First-principles data

Crystal & Symmetry & Case & Method & Remark & Result \\
\hline
hydroxylated α-cristobalite SiO2(101) (single silanols, 4.9 OH/nm²) & - & O atom (in H2IO3Si; bonded to H and O; accepting an H bond from O, donating an H bond to O) of the adsorbed product of the step O-SiH2I* + O3 → O-SiHI(OOOH)* (earlier: SiH2I2 binds at O-H and loses I as HI), 0.61 nm⁻² coverage & PBEsol ΔSCF on r²SCAN+rVV10 geometries & its lab check passed, but had no case like this; the product may have lower forms & core-level O 1s binding energy (from the vacuum level of the adsorbate-free surface, calibrated to one measured line) 539.73 eV; core-level O 1s binding-energy shift (relative to the substrate's own line) 1.79 eV \\
chlorine-covered germanium (001) 2×1 surface & - & reaction Ge2H6(g) + Cl* → GeH3* + GeH3Cl(g) (exchange with a surface group; the two bonds swap partners) at a surface Ge atom, lateral cell area of 2.56 nm² & r²SCAN+rVV10 & the saddle covers only a later part of the step & Ge-Ge distance at the transition state (a bond that the reaction forms) 2.91 Å; Ge-Cl distance at the transition state (a bond that the reaction forms) 2.51 Å; Ge-Ge distance at the transition state (a bond that the reaction breaks) 2.69 Å; Ge-Cl distance at the transition state (a bond that the reaction breaks) 3.57 Å; lower bound on the transition state's imaginary frequency 200 cm-1 \\
amorphous ternary oxide containing indium and zinc in a mole ratio of 1 to 5 & - & Zn atom (bonded to 4 O; 3.38 Å from the defect) at interstitial H (charge +1; as a hydroxyl; nearest metals Zn at 2.3 Å, Zn at 2.4 Å, Zn at 2.5 Å, Zn at 2.5 Å and Zn at 2.8 Å) & r2SCAN & not checked against measurements; a learned potential made the glass; without the cell's charged background, about 0.2 eV higher per unit of positive charge; with the core hole its sign may differ & initial-state Zn 1s binding-energy shift (relative to its element's mean in the defect-free film) 0.09 eV; initial-state Zn 1s binding-energy shift (relative to the same atom without the defect) 0.13 eV \\
Ni at the bcc Mo Σ13 (431)[-111] symmetric tilt boundary & - & energetically preferred interstitial position, 1.01 nm² of boundary area per solute atom & r2SCAN & this method missed its lab check & segregation energy from a substitutional site in bulk Mo (negative if bound) -0.53 eV \\
the reaction HCHO* → HCO* + H* on Al-terminated D023-ZrAl3(110) & - & - & harmonic transition-state theory on RPBE//rev-vdW-DF2 & - & log10 of the forward rate constant in s⁻¹ (200 °C) 0.9; log10 of the forward rate constant in s⁻¹ (300 °C) 3.0; log10 of the forward rate constant in s⁻¹ (400 °C) 4.5; log10 of the backward rate constant in s⁻¹ (300 °C, per site at unit coverages) 8.4; log10 of the reaction probability per collision from the gas (300 °C) -2.5 \\
rutile (titanium dioxide) & - & manganese incorporated on the titanium sublattice, charge +1, spin 2, about C1 symmetry, nucleus: Mn with 6 O at 1.86 to 1.96 Å, part of the defect and with the most spin & r²SCAN on HSE06 geometries & transition-metal guests' couplings missed their lab check; a lower, rearranged state exists; the orbital term is left out, and may be large & isotropic ⁵⁵Mn hyperfine coupling a -90.1 MHz; axial ⁵⁵Mn hyperfine coupling b (A∥ = a + 2b) 1.50 MHz \\
As dangling bond, one As, one Ga and one In backbond, near the Al2O3/In0.5Ga0.5As(001) interface with As-terminated In0.5Ga0.5As & - & 1.4 Å into the In0.5Ga0.5As from interface 2, the lower As-terminated (001) face of In0.5Ga0.5As against Al2O3, total charge 0, reaction: As-H → H in one of that atom's back bonds & RPBE + transition-state theory with a kT/h prefactor & one path at one site in one model; the bonds that change differ from those named; the reactants have a lower arrangement; not checked against measurements & log10 of the zero-point-corrected forward rate per second (at 125 °C) 8.3; log10 of the zero-point-corrected forward rate per second (at 400 °C) 10.4 \\
gaseous MnBr(CO)3 & - & name: bromotricarbonylmanganese & binary-encounter-Bethe (BEB) theory on Hartree-Fock orbitals with an ωB97M-V threshold & not checked against measurements; its ionization threshold is unsure & electron-impact ionization rate coefficient (Maxwellian electrons, kT = 2 eV) 3.8e-16 m³/s; electron-impact ionization rate coefficient (Maxwellian electrons, kT = 3 eV) 2.8e-15 m³/s; electron-impact ionization rate coefficient (Maxwellian electrons, kT = 5 eV) 1.7e-14 m³/s \\
O_i in a-InGaZnO4 & - & site average & r²SCAN + transition-state theory & a learned potential made the glass; not checked against measurements; it may sooner change its charge at some sites; a lower hop is often missed & log10 of the lowest-barrier hop's rate per second (charge -2, the spare oxide ion moves on, at 100 °C) 1.3; log10 of the lowest-barrier hop's rate per second (charge -2, the spare oxide ion moves on, at 250 °C) 4.7; log10 of the lowest-barrier hop's rate per second (charge -2, the spare oxide ion moves on, at 400 °C) 6.6 \\
otherwise clean Ge(111)-2×2 with adatoms & - & reaction F* + H* → HF(g) (recombinative desorption) at an adatom and the nearest rest atom (Ge-F and Sn-H), 1.66 nm² cell & rev-vdW-DF2//r²SCAN+rVV10 & not checked against measurements & reaction energy (to the separated products) 0.46 eV; reaction energy (to the adsorbed products, before desorption) 0.26 eV; desorption energy of the gaseous product 0.20 eV \\
amorphous In-Zn oxide (In:Zn = 2:1) & - & O atom (bonded to 4 In at 2.13 to 2.29 Å), defect-free, quenched sample 4 & r2SCAN & such values missed their lab check; a learned potential made the glass & quadrupole coupling C_Q of ¹⁷O -1.37 MHz; field-gradient asymmetry η 0.80 \\
gas-phase protolysis Cu(dmap)2 + N2H4 → Cu(NH2NH)(dmap) + Hdmap & - & Hdmap: 1-dimethylamino-2-propanol, dmap: 1-dimethylamino-2-propoxide & r²SCAN-D4//ωB97X-D3(BJ) & the same calculation in ωB97M-V missed its lab check on transition metals' reaction enthalpies & reaction enthalpy at 298 K 89.1 kJ/mol \\
wet-chemical Si-H bond oxidation by aqueous H2O2 in a Si(SiH3)3-H cluster representing silicon & - & stepwise oxidative pathway, 1 M etchant, 2 added explicit waters & ωB97M-V/C-PCM//B3LYP-D4 & this method missed its lab check & Gibbs energy of the reactant complex relative to the separated reactants (25 °C) 34.1 kJ/mol; Gibbs energy of the first transition state relative to the separated reactants (Si-O forms, 25 °C) 133.3 kJ/mol; Gibbs energy of the intermediate relative to the separated reactants (adduct, 25 °C) 126.9 kJ/mol; Gibbs energy of the second transition state relative to the separated reactants (H-O forms, Si-H breaks and O-O breaks, 25 °C) 145.4 kJ/mol; Gibbs energy of the product complex relative to the separated reactants (25 °C) -379.9 kJ/mol \\
the reaction Ru(C2H5)Cp(CO)2* → Ru(C2H5)(CO)2* + (Cp)* on Ru(10-15) precovered with 4.1 C2H5 per nm² & - & 1.69 nm² cell & harmonic transition-state theory on r²SCAN+rVV10//rev-vdW-DF2 & the same calculation in rev-vdW-DF2 missed its lab check on clean surfaces' barriers; the barrier may be far too high, as the path may not begin at the reactant's lowest pose; the saddle has no imaginary mode on a rigid slab; any barrier to entering the layer is left out; DFT didn't follow the whole path; may be too fast, as any rise to the separated fragments isn't counted & log10 of the reaction probability per collision from the gas (300 °C, if the layer doesn't block it) 0.0 \\
SiO2 film on Si3N4 & - & interstitial O (charge +1; spin moment 1 μB; 0.6 Å into the amorphous Si3N4 from the interface; nearest its centre are O at 0.0 Å, Si at 1.6 Å and Si at 1.6 Å) in a stack & PBEsol on HSE06 geometries & atoms' shifts narrowly missed their lab check; one small model of the interface & initial-state Si 2p binding-energy shift caused by the defect (one atom 1.6 Å from the defect's centre, the lower in value of 2 sorts there) 0.51 eV; initial-state Si 2p binding-energy shift caused by the defect (one atom 1.6 Å from the defect's centre, the higher in value of 2 sorts there) 0.83 eV; initial-state N 1s binding-energy shift caused by the defect (one atom 2.5 Å from the defect's centre) 2.69 eV; initial-state O 1s binding-energy shift caused by the defect (one atom 2.5 Å from the defect's centre, the lower in value of 2 sorts there) 0.21 eV; initial-state O 1s binding-energy shift caused by the defect (one atom 2.5 Å from the defect's centre, the higher in value of 2 sorts there) 0.40 eV; initial-state N 1s binding-energy shift caused by the defect (one atom 2.7 Å from the defect's centre) 0.44 eV \\
bare GaAs(110) & - & N atom (bonded to 2 C and Si) of intact adsorbed SiMe2(NMe2)2, coverage 0.74 per nm² & r²SCAN on r²SCAN+rVV10 geometries & - & Bader charge of N (ground state) -1.59 e; Bader charge of N (with the core hole, counting its charge) -1.34 e; adsorbate's gain of Bader electrons with the core hole (which overstates the charge transfer) 0.12 \\
transition state of the gas-phase protolysis Mo((CH3)3CN)2(N(CH3)2)2 + H2O2 → Mo((CH3)3CN)2(N(CH3)2)(OOH) + HN(CH3)2 & - & on the S = 0 spin surface & ωB97X-D3(BJ) & - & Mo-N distance (breaking bond) 2.13 Å; Mo-N Mayer bond order (breaking bond) 0.67; H-O distance (breaking bond) 1.16 Å; H-O Mayer bond order (breaking bond) 0.58; Mo-O distance (forming bond) 2.35 Å; Mo-O Mayer bond order (forming bond) 0.54 \\
cubic RuAl (ruthenium aluminide) & Pm-3m & vacancy-mediated migration of vanadium, V substituting for Ru together with an Ru vacancy as the initial state, whose lowest-energy solute-vacancy complex places V on an Al site & optB86b-vdW on r²SCAN geometries & not checked against measurements; an upper bound; activation energies built on it missed their lab check & migration barrier (in all three dimensions) 2.08 eV; top of the highest hop in which the guest moves (above the lowest guest-vacancy pair) 1.80 eV \\
a-InGaZnO (In:Ga:Zn = 5:1:6) & - & Zn atom (bonded to 4 O; 3.20 Å from the defect) at an O vacancy holding two H (charge +2; as one H on metal and a hydroxyl; the missing O was bonded to 4 Zn; nearest metals Zn at 1.9 Å, Zn at 1.9 Å, Zn at 2.0 Å, Zn at 2.0 Å and Ga at 3.6 Å) & r2SCAN & not checked against measurements; a learned potential made the glass; without the cell's charged background, about 0.2 eV higher per unit of positive charge; with the core hole its sign may differ & initial-state Zn 1s binding-energy shift (relative to its element's mean in the defect-free film) -0.26 eV; initial-state Zn 1s binding-energy shift (relative to the same atom without the defect) 0.02 eV \\
SiMe2(NMe2)2 adsorbed on chlorinated monoclinic HfO2(-111), with 2.3 terminal Cl and 6.9 bridging Cl per nm² & - & coverage 0.76 per nm², intact & RPBE-D3//r²SCAN+rVV10 & not checked against measurements & adsorption energy (negative if bound) -0.54 eV \\
interstitial H near the interface of SiO2 on relaxed Si0.5Ge0.5(001) & - & 0.3 Å from interface 1 inside Si0.5Ge0.5, charge-dependent bonding: 2 Si at +1, 1 Si at -1 & HSE06 & one site in one model & net spin moment (charge state 0) 1 μB; length of the H atom's shortest bond, to Si (charge state 0) 1.490 Å; intrinsic atomic orbital (IAO) charge of the H atom (charge state 0) -0.19 e; largest Hirshfeld spin of one atom, on Si (charge state 0) 0.43 μB \\
a-InGaZnO (In:Ga:Zn = 3:2:1) & - & Ga atom (bonded to 4 O; 3.31 Å from the defect) at an O vacancy holding one H (charge -1; as H on metal; the missing O was bonded to 3 In; nearest metals In at 1.9 Å, In at 2.0 Å, In at 2.4 Å, In at 3.0 Å and Ga at 3.5 Å) & r2SCAN & not checked against measurements; a learned potential made the glass; metals trap two of the electrons, and in HSE06 such forms are almost never as stable as charge +1; without the cell's charged background, about 0.2 eV higher per unit of positive charge; with the core hole its sign may differ & initial-state Ga 1s binding-energy shift (relative to its element's mean in the defect-free film) 0.10 eV; initial-state Ga 1s binding-energy shift (relative to the same atom without the defect) 0.03 eV \\
amorphous ternary oxide containing indium and gallium in a mole ratio of 1 to 1 & - & O atom (bonded to 3 In; 2.70 Å from the defect) at an O vacancy with one H 3.7 Å away (charge -1; as H on metal; the missing O was bonded to 1 In and 2 Ga; the metals nearest to the vacant site are In at 1.5 Å, In at 2.0 Å, In at 2.4 Å, In at 3.3 Å and Ga at 3.3 Å) & r2SCAN & not checked against measurements; a learned potential made the glass; it may ionize in a larger cell; metals trap two of the electrons, and in HSE06 such forms are almost never as stable as charge +1; without the cell's charged background, about 0.2 eV higher per unit of positive charge; with the core hole its sign may differ & initial-state O 1s binding-energy shift (relative to its element's mean in the defect-free film) 0.03 eV; initial-state O 1s binding-energy shift (relative to the same atom without the defect) 0.30 eV \\
Si (silicon) & - & defect pair of substitutional selenium and substitutional bismuth, charge 0, spin 1/2, about C3v symmetry, nucleus: Se with 3 Si at 2.42 to 2.44 Å and 1 Bi at 3.16 Å, part of the defect, 2.42 Å from the atom with the most spin & DD-PBE0 on HSE06 geometries & probably depends on the cell's size; the isotropic part lacks core polarization & isotropic ⁷⁷Se hyperfine coupling a 758 MHz; axial ⁷⁷Se hyperfine coupling b (A∥ = a + 2b) 18.5 MHz \\